Computed values

Within GGA-PBE, Nb₄ZnAg₂Al₆Si₃ in Pmm2 is found to have a ΔH_f of -0.27 eV per atom.
ordered K₀.₅Na₁.₅Ga₃ in I4mm was studied in GGA-PBE, where its calculated energy gap equals 0.00 eV.
CdMg₃Zn₂O₆ in P1 was studied in r²SCAN (remark: doubtful: it includes the strain energy of another functional's geometry), where its mixing energy relative to CdZn₅O₆ and CdMg₅O₆ in the R3 structure equals -3.702 meV atom⁻¹.
The (110) face of aluminum nitride in F4̄3m (7.7 Å film) was studied in PBEsol+D3(BJ), where its valence band maximum below the vacuum level equals 5.53 eV. Experiment gives AlN (P63mc) an ionisation energy of 9.5 eV (air-exposed epitaxial film, unchanged after sputter and anneal, synchrotron ARUPS).
Within HSE06@PBE, the (010) face of Ge₂SiN₄ in P2₁/m (7.6 Å film) is found to have a valence band maximum below the vacuum level of 6.77 eV.
The (010) face of CoNiF₄ in Cmmm (6.7 Å film) was studied in GGA-PBE (remark: doubtful: the gap is so narrow that the bands may be crossed or inverted), where its calculated energy gap equals 0.08 eV.
The (111) face of α-germanium (13.1 Å film, hydrogen-capped) was studied in GGA-PBE, where its calculated smallest valence-to-conduction band gap at the same k-point equals 0.210 eV.
The (111) surface of Ni in Fm-3m (4.1 Å film) was studied in LDA, where its surface energy per unit area equals 2.55 J/m2. In the lab, Ni (Fm-3m) shows a mean surface energy of 2.28 J/m² (solid-vapor surface).
The (111) face of L12 LiAu₃ (4.6 Å film) was studied in SevenNet-l3i5 (machine-learned potential), where its surface energy per unit area equals 0.60 J/m2.
A thallium-for-mercury substitution in MgHgSeTe in R3m (14.3% Tl) was studied in PW91 (remark: doubtful: the moment doesn't fit the electron count, so bands are partly filled on this k-mesh), where its total magnetic moment per cell equals 0.548 Bohr magnetons and its max. atomic spin moment m_s equals 0.092 Bohr magnetons.
Within r²SCAN, Cd₃S₂Se in Cm is found to have a volume of 26.5 A^3/atom.
The (110) face of TaWMo in Fmm2 (5.3 Å film) was studied in RPBE, where its workfunction equals 3.61 eV.
Within r²SCAN, V₃Bi₂ in R3̄m is found to have a volume of 19.1 A^3/atom.
The (11-20) surface of NiCu3 in R-3m (3.7 Å film) was studied in GGA-PBEsol, where its density of states N(E) averaged over approximately E_F ± 0.2 eV equals 0.604 states/eV per atom, its DOS spin polarization near E_F equals -36.03 % and its max. atomic spin moment m_s equals 0.531 Bohr magnetons.
Within LDA, a sheet of Mo2SeTe3 in Pm (1 layer) (remark: doubtful) is found to have a workfunction of 4.70 eV.
An antimony-for-germanium substitution in Ca₂SnGe₂ in P4/mbm (12.5% Sb) was studied in rVV10, where its density of states N(E) averaged over approximately E_F ± 0.4 eV equals 0.397 states/eV per atom.
Within GGA-PBEsol, the (100) face of Sr₂Ca₂SiGe in Pmn2₁ (9.8 Å film) is found to have a valence band maximum below the vacuum level of 2.90 eV.
ordered Sc₀.₅Ga₀.₅N in P2/m was studied in GGA-PBEsol, where its volume equals 10.3 A^3/atom.
Within GGA-PBEsol, a neutral gallium-on-aluminum antisite defect (site 1 of 3) in ordered Ga₀.₂₅Al₀.₇₅N in Pm (32-atom cell, from the pure elements) is found to have a defect formation energy of 1.82 eV.
Within GGA-PBEsol, the (112̄0) face of MnHgSSe in P3m1 (6.2 Å film) is found to have a conduction band minimum below the vacuum level of 4.65 eV.
Within PET-OMat-S (machine-learned potential), Co₃Ir in Pm3̄m is found to have a volume of 11.8 A^3/atom.
Within HSE, ordered Hf₀.₇₅Zr₀.₂₅S₂ in C2/m is found to have a calculated widest band gap in the vicinity of the Fermi level of 1.537 eV and a calculated highest occupied to lowest unoccupied eigenvalue gap of 1.537 eV.
A neutral vacancy on the tellurium sublattice (site 4 of 9) in BiSb₅Te₉ in P1 (30-atom cell, from the pure elements) was studied in optB86b-vdW (remark: doubtful: it includes the strain energy of another functional's geometry), where its defect formation energy equals 1.47 eV.
Zr₂GeSiO₈ in I4̄ was studied in MACE-MPA-0+D3(BJ) (machine-learned potential), where its volume equals 10.4 A^3/atom.